Br2ClRb (space group P-1, #2), Se_Br (4-fold site), sublattice concentration 1/12 / PBEsol / lattice parameter a: 6.150 angstrom / lattice parameter b: 7.308 angstrom / cell parameter along the c axis: 8.685 angstrom / avg. dopant–NN distance (2 neighbors): 2.453 angstrom / per-atom volume change ΔV/V_0: -0.494 %
Pt5Pu (space group Cm, #8) / PBEsol / electronic density of states near the Fermi level (within about 0.4 eV): 1.710 states/eV per atom / largest on-site spin moment: 4.412 Bohr magnetons
CaRu2GeAs (space group I4mm), (100) surface, 8.4 Å film / LDA / electronic density of states near the Fermi level (within about 0.2 eV): 0.841 states/eV per atom
Hf3S4Se6Zr2, Bi_Hf (next to 6 Se) in a sheet, sublattice concentration 1/6 / r2SCAN+rVV10 (remark: doubtful: it includes the strain energy of another functional's geometry) / energy of substitution: 4.56 eV
Ag3Sn (space group I4/mmm, #139), (100)-oriented surface, thickness t = 8.4 Å / r2SCAN+D3(BJ)-ATM (remark: doubtful: the k-mesh, or the interpolation on it, may be too coarse) / electronic density of states near the Fermi level (within about 0.2 eV): 0.411 states/eV per atom
C2SSeTi4 (space group P-6m2, #187), As_S, sublattice concentration 1/4 / PBEsol / electronic density of states near the Fermi level (within about 0.4 eV): 0.296 states/eV per atom
CoFe4Si, thin film exposing the (101) face, ~11 Å thick, indexed on the ordered crystal's axes, outermost Fe replaced by Os / r²SCAN (remark: doubtful) / vacuum work function: 4.91 eV
PdNi2Sn4 (space group C2/m) / r2SCAN+SOC / computed band-gap energy: 0.00 eV
Co2Fe2Pd, thin film exposing the (101) face, ~11 Å thick, indexed on the ordered crystal's axes, outermost Co replaced by Ir / PBEsol / magnetic moment per atom: 1.71 Bohr magnetons per atom
L12 FeNi3 (space group Pm-3m, #221), (311)-oriented surface, thickness t = 4.2 Å / PBEsol / vacuum work function: 4.81 eV
ilmenite-type lithium niobate, Hg_Li, sublattice concentration 1/8 / MVS / total spin magnetic moment of the cell: 0.998 Bohr magnetons / largest on-site spin moment: 0.298 Bohr magnetons
CoFe3P4 (space group Pm, #6), neutral Fe_P (site 1 of 4), 32-atom simulation cell / PBEsol / average outward displacement of the defect's nearest neighbors: 0.056 angstrom / largest host-atom relaxation distance: 0.174 angstrom
CuFeSb2Te2 (space group Pmc21, #26) / PBEsol (remark: not the ground state) / bulk modulus: 48 GPa
ordered InAs0.5Sb0.5 (space group P1, #1), Se_Sb (site 1 of 2), sublattice concentration 1/8 / HSE06 / computed energy of the lowest unoccupied state relative to the highest occupied state: 0.000 eV
Pt5SSe5Te4 (space group P3m1, #156), Bi_Se (site 2 of 5), sublattice concentration 1/15 / r2SCAN-L / electronic density of states near the Fermi level (within about 0.4 eV): 0.308 states/eV per atom
ditantalum silicide (Ta2Si) (space group I4/mcm, #140), (100)-oriented surface, thickness t = 15.3 Å / r²SCAN / average nearest-neighbor distance: 2.587 angstrom / slab thickness d between the centres of the outermost atoms: 13.68 angstrom / minimum interatomic distance: 2.522 angstrom